DFT results

According to r2SCAN+D4, AuOBr (P2₁/c, no. 14) has a heat of formation of -0.14 eV/atom.

At the r2SCAN+D4 level, B₄H₄S₆ (P1̄, no. 2) shows a heat of formation of -0.26 eV/atom.

According to r2SCAN, Ra₂NiCoO₆ (R3̄m, no. 166) has a heat of formation of -1.83 eV/atom.

At the r2SCAN level, NaBeAsO4 (Pc) shows a heat of formation of -2.08 eV/atom.

At the vdW-DF-cx level, LiPb₂TaO₅ (P4mm, no. 99) shows a heat of formation of -2.02 eV/atom.

At the r2SCAN+U level, LiHg₂TiF₆ (C2, no. 5) shows a heat of formation of -2.74 eV/atom.

According to r2SCAN, BAsO3 (R3) has a heat of formation of -1.83 eV/atom.

According to r2SCAN+rVV10, CsThBrCl₄ (P2₁/c, no. 14) has a heat of formation of -2.44 eV/atom.

According to r2SCAN, CsScCl₃ (P6₃/mmc, no. 194) has a heat of formation of -2.28 eV/atom.

At the r2SCAN+rVV10 level, NaYbTeBr (P4/mmm, no. 123) shows a heat of formation of -1.74 eV/atom.

At the r2SCAN level, VCoBe₂ (I4/mmm, no. 139) shows a heat of formation of -0.09 eV/atom.

At the r2SCAN+U+rVV10 level, NaFe₂Cl₇ (C2/c, no. 15) shows a heat of formation of -1.21 eV/atom.

At the PBE level, Rb₃Ca₂H₆ (I4/mmm, no. 139) shows a heat of formation of -0.27 eV/atom.

According to r2SCAN+rVV10, Mn₂NiGa martensite (I4̄m2, no. 119) has a heat of formation of -0.28 eV/atom.

According to r2SCAN+rVV10, tetragonal KN3 (I4/mcm) has a heat of formation of -0.25 eV/atom. In the lab, KN3 (I4/mcm) shows a formation enthalpy of -1.4 kJ/mol (298 K).

At the PBE level, LaPdHg₂ (Cmcm, no. 63) shows a heat of formation of -0.61 eV/atom.

At the r2SCAN level, CrMn₂FeP₄ (Cc, no. 9) shows a heat of formation of -0.49 eV/atom.

According to r2SCAN, KMgAlF₆ (F4̄3m, no. 216) has a heat of formation of -3.71 eV/atom.

At the r2SCAN+rVV10 level, HgPt₂I₆ (P2₁/c, no. 14) shows a heat of formation of -0.18 eV/atom.

At the r2SCAN level, Na₅Cr₂Nb₃O₁₀ (R3m, no. 160) shows a heat of formation of -2.38 eV/atom.

According to r2SCAN, NiMn₂Cr₃O₈ (R3̄m, no. 166) has a heat of formation of -2.12 eV/atom.

According to r2SCAN+rVV10, YCuMgS3 (Cmcm) has a heat of formation of -1.60 eV/atom.

According to PBE, orthorhombic perovskite sodium antimonate has a heat of formation of -1.50 eV/atom.

According to r2SCAN+D4, PtCOI₂ (C2/c, no. 15) has a heat of formation of -0.43 eV/atom.

According to r2SCAN, CsLu2F7 (R-3m) has a heat of formation of -4.06 eV/atom.

At the r2SCAN+D4 level, MoSI (F4̄3m, no. 216) shows a heat of formation of -0.74 eV/atom.

According to r2SCAN, GdSbTe (P4/nmm, no. 129) has a heat of formation of -1.28 eV/atom.

At the PBE level, Cr₄GeS₈ (F4̄3m, no. 216) shows a heat of formation of -0.63 eV/atom.

According to LAK, potassium phosphide (P6₃cm, no. 185) has a heat of formation of -0.35 eV/atom.

According to r2SCAN+rVV10, Cd₃GaSb₃ (P2₁/c, no. 14) has a heat of formation of -0.06 eV/atom.

At the r2SCAN level, Li8Tc6O25 (P1) (no spin) shows a heat of formation of -1.79 eV/atom.

According to HSEsol, Cd4GeSe6 (Cc) has a heat of formation of -0.60 eV/atom.